Task: estimate the DFT (r2SCAN) result for H$_\text{i}$ in rock-salt magnesia (charge -1, Td symmetry).
Answer: mean distance from H to 4 Mg neighbours (for the defect's H) 1.765 Å and net spin moment 0 μB